crystal & case & method & remark & bond dissociation energy D_0 [eV] \\
\hline
OsS + S channel of gas-phase OsS2 dissociation & - & r²SCAN-D4//ωB97X-D3(BJ) & not checked against measurements & 5.47 \\
gas-phase dissociation Cu(NEtMe) → Cu + NEtMe & - & r²SCAN-D4//ωB97X-D3(BJ) & not checked against measurements & 1.94 \\
gas-phase dissociation CMe4 → CH2tBu + H & parent molecule: neopentane & B2GP-PLYP-D3(BJ)//ωB97X-D3(BJ) & not checked against measurements & 4.26 \\
IrCl + O channel of gas-phase IrOCl dissociation & - & ωB97M-V//ωB97X-D3(BJ) & not checked against measurements; unsure, as CCSD(T) disagrees & 4.93 \\
gas-phase dissociation SnMe3(acac) → SnMe2(acac) + CH3 & acac: acetylacetonato & B2GP-PLYP-D3(BJ)//ωB97X-D3(BJ) & not checked against measurements & 2.77 \\
gas-phase dissociation S(OH)(OEt) → S(OEt) + OH & - & ωB97M-V//ωB97X-D3(BJ) & not checked against measurements & 3.14 \\
the gas-phase dissociation CrI2 → CrI + I & - & B2GP-PLYP-D3(BJ)//ωB97X-D3(BJ) & not checked against measurements & 2.38 \\
the gas-phase dissociation ZrClBr2 → ZrClBr + Br & - & B2GP-PLYP-D3(BJ)//ωB97X-D3(BJ) & not checked against measurements & 4.65 \\
MoCl2 + O channel of gas-phase MoOCl2 dissociation & - & CCSD(T)//ωB97X-D3(BJ) & not checked against measurements; some of this molecule's thresholds have a large triples correction & 6.79 \\
dissociation of gaseous NiPr into CH3CHN and CH3 & parent molecule: isopropylnitrene & B2GP-PLYP-D3(BJ)//ωB97X-D3(BJ) & not checked against measurements & 0.81 \\
gas-phase dissociation B(OEt)2 → B(OEt) + OEt & - & PBE0-D3(BJ)//ωB97X-D3(BJ) & not checked against measurements; a structure keeps a stray imaginary mode & 3.67 \\
Au + F dissociation channel of the isolated AuF molecule & - & r²SCAN-D4//ωB97X-D3(BJ) & not checked against measurements & 3.16 \\
Se + O dissociation channel of the isolated SeO molecule & - & CCSD(T)//ωB97X-D3(BJ) & not checked against measurements & 4.29 \\
dissociation of gaseous CF3CH2OCF2CHF2 into CHF2CF2OCH2 and CF3 & parent molecule: 1,1,2,2-tetrafluoroethyl 2,2,2-trifluoroethyl ether & B2GP-PLYP-D3(BJ)//ωB97X-D3(BJ) & not checked against measurements & 3.97 \\
the gas-phase dissociation Se(SiH3)Cl → Se(SiH3) + Cl & - & CCSD(T)//ωB97X-D3(BJ) & not checked against measurements & 2.50 \\
SiH + F channel of gas-phase SiHF dissociation & - & CCSD(T)//ωB97X-D3(BJ) & not checked against measurements & 6.16 \\
gas-phase dissociation SiMe3 → SiMe2 + CH3 & - & PBE0-D3(BJ)//ωB97X-D3(BJ) & not checked against measurements & 2.83 \\
ZnCl + I channel of gas-phase ZnClI dissociation & - & r²SCAN-D4//ωB97X-D3(BJ) & not checked against measurements & 3.23 \\
gas-phase dissociation GaH2Me → GaHMe + H & - & r²SCAN-D4//ωB97X-D3(BJ) & not checked against measurements & 3.31 \\
WCl(NH2) + Cl channel of gas-phase WCl2(NH2) dissociation & - & r²SCAN-D4//ωB97X-D3(BJ) & not checked against measurements; a ground state's spin is unsure & 4.68 \\
gas-phase dissociation ScCl2(OEt) → ScCl(OEt) + Cl & - & PBE0-D3(BJ)//ωB97X-D3(BJ) & not checked against measurements & 5.19 \\
the gas-phase dissociation VCl3(NMe2) → VCl3 + NMe2 & - & ωB97M-V//ωB97X-D3(BJ) & not checked against measurements & 2.54 \\
the gas-phase dissociation TiCp(NH2) → Ti(NH2) + Cp & - & PBE0-D3(BJ)//ωB97X-D3(BJ) & not checked against measurements & 4.30 \\
OsO2Cl + Cl channel of gas-phase OsO2Cl2 dissociation & - & CCSD(T)//ωB97X-D3(BJ) & not checked against measurements; some of this molecule's thresholds have a large triples correction & 2.46 \\